First-principles data

crystal	symmetry	system	method	remark	result	measured
MoS3TaTe	Imm2	neutral antisite Mo on the Te sublattice (Mo_Te), 24-atom supercell, referenced to the pure elements	r²SCAN+rVV10	doubtful: the cell, or its vacuum, may be too small for this result	formation enthalpy 2.53 eV	-
(1 0 1)-oriented Al3Zr5 surface	I4/mcm	4.8 Å thick film	PBEsol	-	surface energy σ 1.78 J m-2	-
La4O4S3Se	Cm	-	r²SCAN	doubtful	hole effective mass m_h* harmonically averaged over directions 0.811 m_e	-
Cu2LaP2	P4/nmm	-	LDA	doubtful: it includes the strain energy of another functional's geometry	formation energy -0.75 eV/atom	-
PbS2Sn	R3m	-	MS-B86bl	-	calculated maximum gap around the Fermi energy 0.578 eV; calculated energy separation between the highest filled and lowest empty states 0.578 eV	PbS2Sn (Pnma): optical gap = 1.05 eV
Hg3Zn2Te5	Cm	Se substituting for Te (site 4 of 5), 1 in 15	LDA	doubtful: it includes the strain energy of another functional's geometry	substitution energy E_sub -0.09 eV	-
AuBe12	I4/mmm	neutral H interstitial defect (H_i), gold-rich, 52 atoms/cell	optB88-vdW	doubtful: it includes the strain energy of another functional's geometry	formation enthalpy 1.17 eV	-
PbTe2Zn	P3m1	sheet, 1 layer thick	rVV10	-	formation energy -0.14 eV/atom	-
BaSr2Pd2	Cmc21	-	SevenNet-0 (machine-learned potential)	-	cell volume per atom 34.9 Å^3/atom	-
Rh5Ru4	I4/mmm	-	PBEsol	-	compression modulus 315 GPa	-
Zr6Ru5Pd	Immm	(001) surface, 6.9 Å film	PBEsol	-	surface energy σ 2.25 J m-2	-
(0 1 0)-oriented sigma-Ni2O7P2 surface	P21/c	14.7 Å thick film	r²SCAN+rVV10	not the ground state	E_vac − E_CBM 5.03 eV	-
(1 0 0)-oriented N3Ti4 surface	I4/mmm	4.2 Å thick film	HISS	doubtful	workfunction 2.80 eV	-
Bi3La7N2	I4/mmm	neutral missing La atom (v_La) (site 3 of 3), periodic cell with 24 atoms	HSE06	-	mean density of states in a window of roughly ±0.4 eV centred on E_F 0.551 states/eV per atom	-
Ni2PTe2	P63/mmc	-	MACE-MPA-0 (machine-learned potential)	doubtful: it includes the strain energy of another functional's geometry	formation energy -0.27 eV/atom	-
YLuCu2C2	Fmmm	-	r²SCAN	-	calculated density 7.515 g/cm^3; average distance from each atom to its closest neighbor 2.064 angstrom; a-axis length 7.448 angstrom; b lattice parameter 7.451 angstrom; length of lattice vector c 13.22 angstrom; average distance from Y to its 4 nearest neighbors 2.512 angstrom	-